{"formula": "trigonal tellurium", "case": "Mo at an interstitial site", "xc": "r2SCAN+rVV10", "Bader charge of the Mo atom (defect charge +3) [e]": 0.79, "Bader charge of the Mo atom (defect charge +2) [e]": 0.78}
{"formula": "Pb2ZrTiO6", "sg": "R3m", "case": "interstitial Mo", "xc": "r2SCAN", "remark": "this charge state isn't settled", "Bader charge of the Mo atom (defect charge +6) [e]": 2.55, "Bader charge of the Mo atom (defect charge +5) [e]": 2.28, "Bader charge of the Mo atom (defect charge +4) [e]": 1.94, "Bader charge of the Mo atom (defect charge +3) [e]": 1.62, "Bader charge of the Mo atom (defect charge +2) [e]": 1.41, "Bader charge of the Mo atom (defect charge +1) [e]": 1.16}